DFT results

CrO$_2$ (100) [P4$_2$/mnm]/CdSe (10$\bar{1}$0) [P6$_3$mc] junction | r2SCAN+rVV10 (remark: this method failed a lab check: work of separation) | ideal work of separation (W$_{sep}$): 0.487 J m-2
Mo$_3$Si (100) [Pm$\bar{3}$n]/HfRu (100) [Pm$\bar{3}$m] junction, lattice match 2 | r2SCAN+rVV10 | ideal work of separation (W$_{sep}$): 4.36 J m-2 | d$_{min}$ (film–substrate): 2.30 Å | ΔΦ (Mo$_3$Si relative to HfRu): 0.0708 eV